First-principles data

Crystal, Symmetry, Case, observed, Method, Remark, Result
HfTi₃O₈, Cm, (100) in-plane biaxial strain of -1%, -, DFT (r2SCAN), -, computed direct band gap 3.243 eV
CdMnSe₂, Cm, -, -, DFT (LDA), -, CBM effective mass 0.15 m0
MnIr2NiAl4, Cmmm, -, -, PW91, doubtful: it includes the strain energy of another functional's geometry, formation energy from the elements -0.7 eV/atom
CuAu-ordered AlGaAs₂, -, (110) in-plane biaxial strain of +3%, -, GFN1-xTB (tight binding), -, cell volume per atom 23 Å³/atom
zincblende iron mononitride, -, (001) in-plane biaxial strain of +2.4%, -, PET-MAD-S 1.6 (machine-learned potential), without LO-TO splitting, maximum zone-center phonon frequency (no LO-TO splitting) 646 cm⁻¹
lithium indium disulfide, P3m1, -, LiInS2 (Pna21): band gap = 3.57 eV (298 K), PBE0, -, computed bandgap energy 2.3 eV
MgCdHf₂O₆, R3, shear strain of +3.38% between the [0001] and [112̄0] directions, -, PBE0@PBE, -, computed bandgap energy 6.0 eV
Ga₂AlAs₂Sb, P3m1, uniaxial strain ε = +0.5% along [112̄0], -, PET-OMat-S (machine-learned potential), -, lowest optical-branch frequency at the BZ center (negative for an imaginary mode) 46.25 cm⁻¹
CdI2-type platinum(IV) selenide, -, fixed PtS₂ cell, -, LDA (VWN), -, density of states N(E) averaged over approximately EF ± 0.2 eV 0.279 states/eV per atom; avg. Fermi velocity vF 4.269 10⁵ m/s
NiCu₃, Cmmm, (100) in-plane biaxial strain of +2.4%, -, DFT-PBE, -, cell volume per atom 12 Å³/atom
Ta3NbC4, Pmm2, +1.5% uniaxial strain along [001], -, DFT (LDA), -, cell volume per atom 11 Å³/atom
HfZrAs2Br2, -, sheet, -, RPBE, doubtful, density of states N(E) averaged over approximately EF ± 0.2 eV 0.202 states/eV per atom
WMo₃Se₂Te₆, P3m1, uniaxial strain ε = +1.5% along [0001], -, rVV10, -, E_strained − E_unstrained 0.791 meV per atom; axial stress under uniaxial loading (tensile positive) 0.648 GPa
RuFe₃Si₄, R3, (0001) in-plane biaxial strain of -1%, -, GW (G0W0@PBE), doubtful: the gap is so narrow that the bands may be crossed or inverted, computed direct band gap 0.123 eV
wurtzite ZnO, P63mc, -, "static permittivity = 8.5 (wurtzite, 298 K)", DFT-PBE, doubtful, εs 11
IrNiGe₂, Pmn2₁, -, -, DFT-PBEsol, -, density of states N(E) averaged over approximately EF ± 0.2 eV 0.185 states/eV per atom
BiSbSe4, Cmmm, -, -, MACE-MPA-0 (machine-learned potential), -, lowest optical-branch frequency at the BZ center (negative for an imaginary mode) -48.48 cm⁻¹
Ba₃Mg₂CdB₃O₉F₃, R3, -, -, HSE06@PBE, -, computed bandgap energy 5.2 eV
L12 Pt₃Fe, -, -, "ordered moment = 3.3 μB (Cu3Au type, for Fe, 0 K, saturation moment)", DFT (LDA), not the ground state, density of states N(E) averaged over approximately EF ± 0.2 eV 1.304 states/eV per atom; avg. Fermi velocity vF 3.024 10⁵ m/s; spin polarisation near the Fermi level -39.71 %; largest local magnetic moment (spin contribution) 2.999 Bohr magnetons
In5AlN6, P31m, -, -, r2SCAN+D3(BJ)-ATM, -, computed bandgap energy 0.6 eV
6H-SiC, P63mc, -, "band gap = 2.86 eV (6H, 300 K)", HSE06@PBE, -, computed bandgap energy 3.0 eV
TiPBr, -, "isolated sheet, uniaxial strain of +3% in the sheet plane, transverse to the shortest primitive vector, no Poisson relaxation", -, DFT-PBEsol, doubtful, density of states N(E) averaged over approximately EF ± 0.2 eV 0.176 states/eV per atom
InAl₂As₂Sb, Imm2, -, -, DFT-PBEsol, -, longest As–neighbour distance in the first coordination sphere 2.639 Å
CoMoS₂Se₂, Cm, -, -, rev-vdW-DF2, -, ρ_calc 5.748 g/cc; mean nearest-neighbor separation 2.337 Å; lattice parameter a 12.09 Å; lattice parameter b 3.143 Å; c 5.800 Å; angle between the a and c axes of the conventional cell 98.87 °
In2GaAlS6, P-6m2, at 4 GPa, -, PET-OMAD-S (machine-learned potential), -, lowest optical-branch frequency at the BZ center (negative for an imaginary mode) -132.3 cm⁻¹
TlNa₂AgO₂, I4mm, -, -, DFT-PBEsol, -, ρ_calc 6.252 g/cc; mean nearest-neighbor separation 2.150 Å; lattice parameter a 4.494 Å; c 10.26 Å; avg. 1NN shell distance (Tl site) 2.376 Å
lutetium orthoniobate, P4̄m2, -, -, DFT-PBE, -, computed bandgap energy 1.4 eV
InAl₃N₄, Pm, (001) in-plane biaxial strain of +4.5%, -, GLLB-SC, -, hole eff. mass (directional harmonic avg.) 3.398 m0
WMoS₄, -, "isolated sheet, isotropic in-plane strain of +1%", -, HSE06@PBE, -, ionization potential 6.0 eV
ZrO2, Pbcn, -, -, DFT-PBE, -, hole eff. mass (directional harmonic avg.) 2.496 m0
W₃CrO₁₂, P4/mmm, -, -, SevenNet-l3i5 (machine-learned potential), without LO-TO splitting, maximum zone-center phonon frequency (no LO-TO splitting) 1041 cm⁻¹
In₃GaSe₃S, P3m1, -, -, PBE+D3, -, hole eff. mass (directional harmonic avg.) 0.148 m0